First-principles data

Compound	Space group	Case	Functional	Remark	Result
F/NH-terminated β-Si<sub>3</sub>N<sub>4</sub>(0001) (6.0 F/nm², 6.0 NH/nm²)	-	etch step (*N)2SiF2 + H2O(g) → (*N)SiF2(OH) + *NH (H2O breaking the Si-N back bond; once the site has reacted with 1 HF; the site also has a dative bond to *NH2), supercell cross-section 1.50 nm²	HSE06-D3(BJ)//r2SCAN+rVV10 with a CCSD(T) cluster correction	not checked against measurements; other bonds change too	energy of the product state with respect to the non-interacting reactants -1.10 eV
a-InGaZnO (In:Ga:Zn = 2:3:1)	-	In atom (bonded to 6 O; 3.44 Å from the defect) at an O vacancy holding one H (charge +1; as H on metal; the missing O was bonded to 2 In and 2 Ga; nearest metals Ga at 1.9 Å, In at 2.3 Å, Ga at 2.5 Å, In at 2.8 Å and Ga at 3.6 Å)	r²SCAN	not checked against measurements; a learned potential made the glass; without the cell's charged background, about 0.2 eV higher per unit of positive charge; with the core hole its sign may differ	initial-state indium 1s core-electron binding energy minus its mean value in the film without defects -0.04 eV; initial-state chemical shift of the In 1s XPS binding energy from the same atom's defect-free value 0.05 eV
luzonite Ga<sub>3</sub>AlAs<sub>4</sub>	No. 215	substitutional Be impurity at the Ga site, atomically ordered alloy, growth limit most favourable to defect formation, beryllium and gallium chemical potentials of -0.1 and -0.6 eV, respectively, measured from the elements	r2SCAN with HSE06 band edges	not checked against measurements	formation energy E<sub>f</sub> of the defect with charge -1 for a Fermi level at the top of the valence band 0.66 eV; E<sub>form</sub> (E<sub>F</sub> at midgap) -0.17 eV
silicon carbodiimide nitride	No. 41	substitutional Ag impurity at the Si site	HSE06	-	nearest-neighbor Ag-C distance (charge state +2) 1.98 Å; displacement of Ag from the lattice site in charge state +2 1.93 Å; nearest-neighbor Ag-C distance (charge state +1) 1.96 Å; displacement of Ag from the lattice site in charge state +1 1.95 Å; nearest-neighbor Ag-N distance (charge state -1) 2.01 Å; displacement of Ag from the lattice site in charge state -1 0.60 Å
diamond cubic silicon	-	defect pair of a substitutional Se dopant and a substitutional As dopant, q = 0, S = 1/2, approximately C_3v symmetry	r2SCAN on HSE06 geometries	probably depends on the cell's size	net unpaired spin on all arsenic atoms combined 0.01 electrons; net unpaired spin on all selenium atoms combined 0.02 electrons; net unpaired spin on all silicon atoms combined 0.98 electrons
the reaction NiCp(NO)* → Ni(NO)* + (Cp)* on Al/Ni-terminated NiAl(110) precovered with 22.4 Ni per nm²	-	0.94 nm² cell	rev-vdW-DF2	this method missed its lab check on clean surfaces' barriers; the surface itself rearranges; the layer rearranges into a higher form than its reference, and a lower one may exist; the clean surface was searched harder than the layer; only an estimate, as no saddle converged; it binds differently on the clean surface	E<sub>TS</sub>(covered) − E<sub>TS</sub>(clean), both relative to the gas phase -2.63 eV
gaseous TaCl4(Me-amd)⁻	-	doublet, anion of: tetrachloro(N,N'-dimethylacetamidinato)tantalum	ωB97X-D3(BJ)	-	minimum center–ligand bond length r(Ta–Cl) 2.379 Å; largest Ta–Cl separation between centre and ligand 2.441 Å; minimum center–ligand bond length r(Ta–N) 2.145 Å; largest Ta–N separation between centre and ligand 2.151 Å; Cl-Ta-Cl bond angle (min.) 90 °; widest angle at tantalum between two Ta–Cl bonds 178 °
θ-CuAl<sub>2</sub> symmetric tilt grain boundary (112)[1-10] with substitutional W on Al sites	-	1.21 at/nm² of solute	RPBE	not checked against measurements; may include another fault beside the boundary; a lower structure may exist	segregation energy from the same sort of site in bulk CuAl<sub>2</sub> (negative if bound) at the most stable site -0.61 eV
zincblende boron nitride	-	substitutional Co impurity at the B site, charge-neutral, N↑ − N↓ = 2	HSE06	rough, as its electronic state depends on the k-points; the force constants are rough	on-site IFC of Co (softest axis) 26.2 eV/Å²; Co self-force constant in the principal direction of intermediate stiffness 40.8 eV/Å²; on-site IFC of Co (stiffest axis) 41.4 eV/Å²
RuTi	Pm-3m	Sc migration by the vacancy mechanism, on Ti's site, paired with a vacancy of Ti	optB86b-vdW on r2SCAN geometries	not checked against measurements; an upper bound; activation energies built on it missed their lab check	barrier to long-range 3D migration 2.52 eV; highest saddle-point energy for solute jumps, relative to the most stable solute–vacancy pair 2.11 eV
Ge (Fd-3m) with Cd on 1.56% of the Ge sites (6.8×10²⁰ cm⁻³)	-	periodic array of neutral dopants, at the undoped r2SCAN lattice, no spin-orbit coupling, conduction band edge taken at L	LAK on r2SCAN geometries	the same calculation in HSE06 missed its lab check	calculated ΔE<sub>g</sub> on doping (host-like band edges) -0.237 eV
a single Au adatom at a B step (with a triangular microfacet) of Os(0001)	-	-	transition-state theory on PBEsol with r2SCAN+rVV10's prefactor	the same calculation in r2SCAN+rVV10 missed its lab check on barriers; only a scale, as the barrier is under 3 kT	hop frequency per pathway on the terrace at 400 °C 8.3e+10 s⁻¹
α-quartz SiO<sub>2</sub>(10-10) bearing 7.6 vicinal Si-OH per nm²	-	surface O atom (bonded to H and Si, and to Al of the adsorbate; donating an H bond to O; level with the adsorbate-free surface's top heavy atom) beside the adsorbed product of the step O-H* + AlMe3 → O-AlMe2* + CH4, coverage = 0.76/nm2	r2SCAN ΔSCF on r2SCAN+rVV10 geometries	its lab check passed, but had no case like this; the product may have lower forms	binding energy E<sub>b</sub> of the oxygen 1s level with respect to the vacuum level of the surface without adsorbates (calibrated to one measured line) 539.26 eV; O 1s core-level shift with respect to the substrate line 1.14 eV; initial-state contribution to the O 1s core-level shift relative to the substrate peak 0.94 eV; final-state (screening) contribution to the O 1s binding energy shift from the substrate line 0.20 eV
a-InGaZnO (In:Ga:Zn = 3:1:2)	-	metal with a share of the trapped electrons at interstitial H (charge -1; with two electrons trapped on metals)	HSE06 on r2SCAN geometries	such values missed their lab check, which had only other elements; a learned potential made the glass; most sites may ionize in a larger cell; some sites aren't minima in HSE06; most sites include a lasting rearrangement of the glass; most sites are probably less stable than at charge +1	¹¹⁵In C_Q magnitude (mean of 34 In sites) 285 MHz; smallest ¹¹⁵In NMR quadrupolar coupling magnitude C_Q among 34 sites where the atom in question is indium 98 MHz; upper end of the range of ¹¹⁵In C_Q magnitudes at 34 indium sites 443 MHz; 1σ scatter of absolute ¹¹⁵In C_Q values over 34 sites occupied by In 85 MHz; absolute value of C_Q(¹¹⁵In), averaged over the 16 sites with 4-fold oxygen coordination 279 MHz
Sc substituting for Se in free-standing monolayer 2H-WSe<sub>2</sub>	-	-	HSE06	the spin is unsure; such sites, shapes and spins missed their lab check	overall spin moment when the charge is +1 2 Bohr magnetons
the first transition state in the aqueous cleavage of the Sn-O bond of SnF3-OSn(OH)3 (a cluster model of SnO2) by HF	-	3 further explicit waters, etchant at 1 mol/L, a path on which the metal first binds the new group; at this point: Sn-F forms and H transfer	ωB97M-V/SMD//B3LYP-D4	-	Wiberg bond order (WBO) of the tin–oxygen bond to the leaving group 0.45; net atomic charge of the tin centre from intrinsic atomic orbitals 2.14 e; IAO charge on the leaving O -0.85 e